Computed values

[vdW-DF-C09] Ba2 O6 Ru1 Ta1 [Fm-3m, #225]: lowest optical phonon at the zone centre (negative if imaginary) = 129.9 cm⁻¹
[TPSS] ordered In0.75Ga0.25Te0.875S0.125 [Amm2, #38]: calculated band gap = 0.00 eV